Within a mean-field microkinetic model on rev-vdW-DF2 (worse than guessing on published processes), thermal ALD of RuSi on Ru/Si-terminated CsCl-type RuSi(110) from Ru(acac)3, then Si3H8 (doses: 10 Pa for 2 s then 100 Pa for 10 s, with 5 s purges, acac: acetylacetonate) (remark: this model missed its lab check; the model has no sink for the precursor's carbon, so any that stays limits growth; saturation is unsure, as dense layers rebuild the surface; no growth of RuSi, with solid C favoured; that may be false, as this functional puts deposition too far uphill; not yet steady) is found to have a net growth per cycle (GPC) of Ru at 400 °C of 0.00 atoms/nm² and a net growth per cycle (GPC) of Si at 400 °C of 0.00 atoms/nm². Within one-shot HSE06 on r²SCAN+rVV10 orbitals and geometries, an unsupported (001) nanosheet comprising 4 cationic layers of m-ZrO2 (P21/c) (27 Å² surface cell, 2 H2O added to each of the top and bottom faces) (remark: not checked against measurements; sensitive to the arrangement of H; the k-mesh can miss a band edge) is found to have an EA (bulk band edge, mean of both faces) of 1.81 eV. Within r²SCAN with HSE06 band edges, Rh on Ta's site in B-Ta2O5 [C2/c] (remark: less sure for a partly filled d or f shell; the host's gap is unsure) is found to have an E(2-/3-) - E_VBM of 4.32 eV and an E_CBM - E(2-/3-) of 0.42 eV. A C dangling bond (backed by three Si) with added F (charge 0; at the interface at the C face (000-1) of 4H-SiC; nearest its centre are C at 0.7 Å, F at 0.7 Å and Si at 2.2 Å) in a stack of SiO2/4H-SiC stack with (0001) and (000-1) interfaces (model 3) was studied in PBEsol on HSE06 geometries (remark: atoms' shifts narrowly missed their lab check; one small model of the interface), where its C 1s ΔBE due to the defect (initial state, single atom, r = 0.7 Å from the defect centre) equals 1.75 eV, its initial-state ΔBE(Si 2p) due to the defect (avg. of 2 atoms, 2.2 Å from defect center) equals -0.01 eV, its Si 2p ΔBE due to the defect (initial state, single atom, r = 2.3 Å from the defect centre) equals -0.01 eV, its O 1s ΔBE due to the defect (initial state, single atom, r = 3.0 Å from the defect centre) equals -0.13 eV, its O 1s ΔBE due to the defect (initial state, single atom, r = 3.1 Å from the defect centre) equals -0.09 eV and its C 1s ΔBE due to the defect (initial state, single atom, r = 3.1 Å from the defect centre) equals 0.05 eV.